CoLi₇ (Fm-3m, No. 225) was studied in hybrid DFT (HSE06) (remark: not the ground state; doubtful), where its bulk modulus equals 18 GPa.